Computed values

When a neutral Mg vacancy in Ca5MgGa2 (Fmmm) (32-atom cell) is calculated with r2SCAN meta-GGA, the density of states within about 0.4 eV of the Fermi level is 0.823 states/eV per atom.

When a neutral Nb antisite on the W site (Nb_W) in NbWMo6 (P4/mmm) (32-atom simulation cell, with respect to the elemental phases) is calculated with r2SCAN meta-GGA, the formation energy is -0.37 eV.

When a two-dimensional crystal of Hf3Ta2Se10 (C2/m) (layer number N = 1) is calculated with r2SCAN+D3(BJ), the mean distance to the nearest neighbour is 2.625 Å, the height between the outermost atoms is 3.311 Å, the lattice constant a is 3.645 Å and the lattice constant b is 31.61 Å.

We ran GGA-PBEsol on a (010) slab of La2AlSi (Amm2) (9.0 Å thick) and found that its density of states within about 0.2 eV of the Fermi level is 1.022 states/eV per atom.

We ran DFT-LDA on a neutral vacancy on the In sublattice (V_In) in Sc4InBiN2 (P-6m2) (periodic cell with 32 atoms) and found that its density of states within about 0.4 eV of the Fermi level is 0.537 states/eV per atom.

When a neutral Mg vacancy (site 1 of 2) in Mg2GeO4 (R-3) (42-atom cell) is calculated with r2SCAN meta-GGA, the mean outward shift of the defect site's first shell of neighbours is 0.162 Å and the largest shift of a host atom is 0.354 Å.

We ran GGA-PBEsol on Br incorporated on the I sublattice (Br_I) in Ba2AgO6I (R-3) (site fraction 1/4) and found that its substitution energy is 3.64 eV.

We ran GGA-PBEsol on the (10-10) surface of Nb2FeGa3 (P63/mmc) (13.1 Å film) and found that its mean distance to the nearest neighbour is 2.563 Å, its distance between the film's outermost nuclei is 11.95 Å and its shortest distance between two atoms is 2.437 Å.

We ran r2SCAN meta-GGA on a (100) slab of SrV3O8 (C2/m) (8.6 Å thick) and found that its magnetic moment is 0.08 μB/atom.

We ran r2SCAN+SOC on a (010) slab of TaPd6Cu5 (Cmmm) (17.6 Å thick) (remark: doubtful: it includes the strain energy of another functional's geometry) and found that its surface energy is 1.61 J/m2.

We ran GGA-PBEsol on a neutral Sc antisite on the Mg site (Sc_Mg) (next to 4 Mg and 4 Zn) in Mg2ScZn (F-43m) (32-atom simulation cell, with respect to the elemental phases) and found that its formation energy is -0.08 eV.

When SrNi2Ge2 (Fmmm) is calculated with HSEsol, the density of states within about 0.4 eV of the Fermi level is 0.440 states/eV per atom.

We ran MS-PBEl on a neutral Ca vacancy in CaZn4Al2 (I4/mmm) (28-atom cell, from the pure elements) (remark: doubtful: it includes the strain energy of another functional's geometry) and found that its formation energy is 1.46 eV.

We ran HSE06 hybrid DFT on Ba substituting for Cs in CsPbAs (Cm) (1 in 12) (remark: doubtful: it includes the strain energy of another functional's geometry) and found that its substitution energy is -0.41 eV.

When Li2CdSiSe4 (I-42m) is calculated with PET-OMAD-S (machine-learned potential), the shear modulus (Hill average) is 14.98 GPa, the Young's modulus (Hill average) is 39.57 GPa, the elastic constant C11 is 55.21 GPa, the elastic constant C12 is 35.56 GPa, the elastic constant C13 is 27.21 GPa and the elastic constant C33 is 45.21 GPa.

We ran BEEF-vdW on a neutral Pt vacancy (site 2 of 4) in Sc2TiPt9 (P4/mmm) (24-atom cell, from the pure elements) (remark: doubtful: it includes the strain energy of another functional's geometry) and found that its formation energy is 1.58 eV.

When Ta substituting for Hf in HfTiTe4 (P2/m) (1 in 4) is calculated with rVV10, the substitution energy is 1.60 eV.

When Nb incorporated on the Ta sublattice (Nb_Ta) in TaVW4Mo2 (P-4m2) (site fraction 1/4) is calculated with GGA-PBEsol, the density of states within about 0.4 eV of the Fermi level is 0.460 states/eV per atom.

We ran PET-OMat-S (machine-learned potential) on Cd4Au4In3Sn (P-43m) and found that its shear modulus (Hill average) is 9.72 GPa, its Young's modulus (Hill average) is 27.66 GPa, its highest zone-centre vibration of the computed cell is 134.5 cm⁻¹, its energy of mixing from CdAuSn and CdAuIn in the F-43m structure is 3.045 meV/atom, its Poisson's ratio (Hill average) is 0.423 and its longitudinal speed of sound in a polycrystal is 2.739 km/s.

We ran HSE06 hybrid DFT on a slab cut parallel to the (001) plane of WPd4 (thickness ~8 Å, Ni replacing the outermost Pd atoms) and found that its calculated band gap is 0.00 eV.

When HfZrGe2 (Pmc21) is calculated with r2SCAN meta-GGA, the formation energy is -0.78 eV/atom.

We ran GGA-PBEsol on the (100) surface of Na2TlNbO4 (I-42m) (14.7 Å film) and found that its electron affinity is 3.48 eV.

When a (010) slab of Cd2STe (Pmc2_1) (15.0 Å thick) is calculated with SevenNet-0+D3(BJ) (machine-learned potential), the surface energy is 0.36 J/m2.

We ran r2SCAN meta-GGA on Cd4HfSn3O12 (P-1) and found that its electron effective mass is 0.23 m_e.

When N incorporated on the O sublattice (N_O) (4-fold site) in Y6UO12 (R-3) (site fraction 1/24) is calculated with HSE06 hybrid DFT (remark: doubtful), the calculated widest gap near the Fermi level is 2.563 eV.

We ran BEEF-vdW on Se incorporated on the Cl sublattice (Se_Cl) (site 1 of 3) in Ru2Cl5Br (Amm2) (site fraction 1/20) and found that its density of states within about 0.4 eV of the Fermi level is 0.734 states/eV per atom.

We ran GGA-PBEsol on a (101) slab of MnAl (P4/mmm) (8.5 Å thick) and found that its density of states within about 0.2 eV of the Fermi level is 0.792 states/eV per atom, its spin polarisation near the Fermi level is -37.17 % and its largest spin moment on one atom is 2.730 μB.

When Mg2BrI3 (Pm) is calculated with rVV10, the bulk modulus is 20 GPa.

We ran GGA-PBEsol on Au8In (I4/mmm) and found that its formation energy is -0.06 eV/atom.

When Pb substituting for Sn in Pd9NiSn2 (P4/mmm) (1 in 4) is calculated with HISS (remark: doubtful: the cells may be in different spin or electronic states, so their differences needn't come from the stated change), the net spin moment of the cell is 4.845 μB.

When CsKNaUCl6 (F-43m) is calculated with r2SCAN meta-GGA (remark: doubtful: the cell and its end members may not have kept one structure), the energy of mixing from Cs2NaUCl6 and K2NaUCl6 in the Fm-3m structure is 0.768 meV/atom.

When a (100) slab of YNbAsO (P4/nmm) (9.8 Å thick) is calculated with HISS (remark: doubtful: it includes the strain energy of another functional's geometry), the surface energy is 1.64 J/m2.